scandium trialuminide (Pm-3m), L12 structure, under a constant hydrostatic tension of 2 GPa, in shear on (111) along [11-2], other stresses relaxed, stress and strain counted from the hydrostatic state | r²SCAN | enthalpy change on shearing to 1.4% strain at constant pressure 0.8 meV atom⁻¹ | enthalpy change on shearing to 3.5% strain at constant pressure 5.1 meV atom⁻¹ | enthalpy change on shearing to 7% strain at constant pressure 19.4 meV atom⁻¹ | enthalpy change on shearing to 10.5% strain at constant pressure 39.8 meV atom⁻¹ | enthalpy change on shearing to 12.2% strain at constant pressure 51.1 meV atom⁻¹ | enthalpy change on shearing to 14% strain at constant pressure 62.5 meV atom⁻¹